## c-[CCHCHCHCHCH]* + O* → c-[CCCHCHCHCH]* + OH* on Ru(10-11)
RPBE//rev-vdW-DF2 results
remark: not checked against measurements
reaction energy (each species adsorbed separately): 0.39 eV

## CHCHCHCC* + O* → CCHCHCC* + OH* step on the (111) surface of Mo
r2SCAN+rVV10//rev-vdW-DF2 results
remark: not checked against measurements
reaction energy (each species adsorbed separately): 0.61 eV